According to GGA-PBEsol, Fe replacing Mn (FeMn) (site 2 of 2) in MnP₄ [Cc, monoclinic] (sublattice concentration 1/8) (remark: doubtful: the cell isn't fully relaxed) has a substitution energy of 0.42 eV.
According to MACE-MPA-0 (machine-learned potential), vanadium replacing Nb (next to 12 Co, 1 Nb and 3 W) in TaNb₂WCo₈ [P3m1, trigonal] (sublattice concentration 1/6) has a substitution energy of 0.42 eV.
At the HSE level, W replacing Cd (WCd) in CdO [Fm3̄m, cubic] (sublattice concentration 1/16) shows a substitution energy of 1.17 eV.
According to HSE, As replacing N (AsN) (next to 1 Al, 1 Ge and 2 Mg) in MgAl₂GeN₄ [Pm, monoclinic] (sublattice concentration 1/16) has a substitution energy of 4.72 eV.
At the r2SCAN-L level, Sn replacing In (SnIn) in Zr₃InC [Cmcm, orthorhombic] (sublattice concentration 1/6) (remark: doubtful: it includes the strain energy of another functional's geometry) shows a substitution energy of -0.62 eV.
At the GGA-PBEsol level, Mn replacing vanadium (Mn(V)) in CsCl-type VRu (sublattice concentration 1/16) shows a substitution energy of -0.03 eV.
According to LDA, Cu replacing Ni (CuNi) in Ca₄Ni [R3̄m, rhombohedral] (sublattice concentration 1/7) (remark: doubtful: it includes the strain energy of another functional's geometry) has a substitution energy of -0.03 eV.
At the r2SCAN+rVV10 level, Pd substituting for Ge in hexagonal GeSb4Te7 [P-3m1] (1 in 4) shows a substitution energy of -0.06 eV.
At the MACE-MPA-0 (machine-learned potential) level, Sn substituting for P (site 5 of 7) in Ag3P11 [Cm] (1 in 22) shows a substitution energy of 0.28 eV.
At the r²SCAN level, As replacing Te (AsTe) (next to 3 Ti) in TiPtTe₄ [P3̄m1, trigonal] (sublattice concentration 1/16) (remark: doubtful: it includes the strain energy of another functional's geometry) shows a substitution energy of 0.52 eV.
At the vdW-DF-cx level, In replacing Si (InSi) in orthorhombic Ba₂SiO₄ [Pnma, orthorhombic] (sublattice concentration 1/4) (remark: doubtful: it includes the strain energy of another functional's geometry) shows a substitution energy of 8.04 eV.
According to r2SCAN+D3(BJ)-ATM, Be replacing Cu (Be(Cu)) (5-fold site) in alpha-Cu₃V₂O₈ [P1̄, triclinic] (sublattice concentration 1/6) has a substitution energy of -3.38 eV.
According to r²SCAN, Mg replacing Ca (MgCa) in CaYAu₂Ga₄ [Amm2, orthorhombic] (sublattice concentration 1/4) has a substitution energy of 1.35 eV.
At the TM level, Sc replacing Ti (ScTi) (14-fold site) in Ti₁₀Sn₇ [P3̄1m, trigonal] (sublattice concentration 1/20) (remark: doubtful: it includes the strain energy of another functional's geometry) shows a substitution energy of 0.03 eV.
At the r²SCAN level, Ga replacing In (GaIn) in NbIn [I4/mmm, tetragonal] (sublattice concentration 1/12) shows a substitution energy of -0.11 eV.
At the r²SCAN level, Al replacing In (AlIn) in rock-salt InP [Fm3̄m, cubic] (sublattice concentration 1/16) shows a substitution energy of -0.35 eV.